Computed values

zircon-type ZrSiO₄, Ta_Si; G₀W₀@r²SCAN + r²SCAN relaxation energies (remark: spin-orbit coupling matters here, and is left out; less sure for a partly filled d or f shell; the carriers may be the host's own; a charge may not be stable; the host's gap may be too narrow; not converged with the cell's size; not checked against measurements); transition level above valence band (0/-2): 6.38 eV; transition level above valence band (-2/-3): 6.52 eV
wurtzite aluminium nitride (space group P6₃mc), P_N, overall spin moment 0 μB when the defect charge is +2, 1 μB when it is +1, metastable arrangement when it is +2; r²SCAN (remark: one charge would lose its carrier to a band; this method missed its lab check); transition level above valence band (+2/+1): -0.21 eV; transition level below conduction band (+2/+1): 5.12 eV
monoclinic gallium sesquioxide, Ca_Ga-Gaᵢ, lowest formation energy configuration for each q; r²SCAN (remark: one charge would lose its carrier to a band; not checked against measurements); transition level above valence band (+2/0): 3.10 eV; pressure coefficient of the transition level's height above the valence band (+2/0): 42 meV/GPa; pressure coefficient of the transition level's depth below the conduction band (+2/0): 3 meV/GPa
zinc-blende SiGe, B_Ge-V_Ge, ordered alloy, total magnetic moment 1 μB for q = 0 and 0 μB for q = -1; DD-r²SCAN (remark: the same atoms are lower as another defect; the spin is unsure); transition level above valence band (0/-1): 0.43 eV; transition level below conduction band (0/-1): 0.67 eV
4H-carborundum, S_C-Nᵢ, at the h site of C, total magnetic moment 1 μ_B for q = 0 and 0 μ_B for q = -1, metastable configuration for q = -1; HISS (remark: one charge is never the lowest (negative U); this method missed its lab check); transition level above valence band (0/-1): 3.60 eV; transition level below conduction band (0/-1): 0.08 eV
CH on Se's site in free-standing monolayer 1T-ZrSe2; rev-vdW-DF2 (remark: a shallow level, mostly set by the cell's size; depends on the cell's size; one charge is never the lowest in HSE06 (negative U); such values missed their lab check); transition level above valence band (0/-1): 0.15 eV; transition level below conduction band (0/-1): 0.31 eV; transition level relative to the vacuum level (0/-1): -5.61 eV
hexagonal lanthanum sesquioxide, Ni_La, spin state with total moment 4 μB for defect charge +1 and 3 μB for defect charge 0; r²SCAN (remark: the same atoms are lower as another defect; the host itself traps this carrier about as well; this method missed its lab check); transition level above valence band (+1/0): 0.22 eV; transition level below conduction band (+1/0): 4.00 eV
Si2CN4 (space group Aea2), interstitial Pd; G₀W₀@r²SCAN + r²SCAN relaxation energies (remark: a lower state may be missing; less sure for a partly filled d or f shell; a charge may not be stable; the host's gap may be too narrow; not converged with the cell's size; not checked against measurements); transition level above valence band (0/-1): 4.76 eV; transition level above valence band (-1/-2): 4.73 eV
monoclinic Al₇BN₈ (space group Cm), Moᵢ, ordered alloy; G₀W₀@r²SCAN + r²SCAN relaxation energies (remark: a lower state may be missing; less sure for a partly filled d or f shell; the host's gap may be too narrow; not converged with the cell's size; not checked against measurements); transition level above valence band (+1/0): 2.63 eV; transition level above valence band (0/-1): 4.49 eV
tetragonal barium metatitanate (space group P4mm), Cd_Ba; HSE06 (remark: the perfect host is probably unstable at 0 K; the carriers may be the host's own; a charge may not be stable; the host's gap is unsure); transition level above valence band (+2/0): 0.66 eV; transition level below conduction band (+2/0): 2.69 eV
orthorhombic strontium bismuth tantalum oxide (space group Cmc2₁), As_O, substitutional site 8b, coordination number 1 with Ta ligands, mean bond length at the site 1.89 Å; HSE06 (remark: an unsure finite-size correction; the host's gap is unsure; not checked against measurements); transition level above valence band (+7/+3): 2.69 eV; transition level below conduction band (+7/+3): 1.06 eV
cubic gallium monophosphide, Hᵢ, overall spin moment 0 μB when the defect charge is +1, 1 μB when it is 0, metastable arrangement when it is +1; DD-r²SCAN (remark: one charge is never the lowest (negative U)); transition level above valence band (+1/0): 1.15 eV; transition level below conduction band (+1/0): 1.20 eV
c-boron nitride, Bᵢ, spin state with total moment 1 μB for defect charge 0 and 0 μB for defect charge -1; r²SCAN (remark: this method missed its lab check); transition level above valence band (0/-1): 3.95 eV; transition level below conduction band (0/-1): 1.04 eV
monoclinic Al₃YN₄ (space group Cm), Be_Al, chemically ordered alloy, 2a site, 4 N neighbors, mean bond length 1.92 Å; DD-RSH-CAM (remark: the carriers may be the host's own; a charge may not be stable; this method missed its lab check); transition level above valence band (+3/+2): 0.95 eV; transition level below conduction band (+3/+2): 3.31 eV
diamond cubic elemental silicon, Ge_Si-Fᵢ, overall spin moment 1 μB when the defect charge is 0, 0 μB when it is -1, metastable arrangement when it is -1; r²SCAN (remark: one charge is never the lowest (negative U); it has rearranged away from the named sites; the pair isn't bound at some charges; one charge would lose its carrier to a band; this method missed its lab check); transition level above valence band (0/-1): 0.90 eV; transition level below conduction band (0/-1): -0.12 eV
cubic Al₄Sb₃As (space group P-43m), Si_Al, ordered alloy; HSE06 + a hydrogenic model with r²SCAN's band mass (remark: spin-orbit coupling matters here, and is left out; this method missed its lab check); transition level above valence band (+1/0): 1.40 eV; transition level below conduction band (+1/0): 0.02 eV